First-principles data

* Ta(HBr)(NH)(ads) on nitrogen-terminated ε-TaN(10-11): rev-vdW-DF2 intramolecular N–H bond length of the adsorbed species 1.03 angstrom
* MoO2(HBr)(NH2)* on the Mo/N-terminated β-Mo2N(001) surface: rev-vdW-DF2 (remark: some starts fell apart, so it may be short-lived) intramolecular N–H bond length of the adsorbed species 1.02 angstrom, longest molybdenum-oxygen bond length in the adsorbate 1.87 angstrom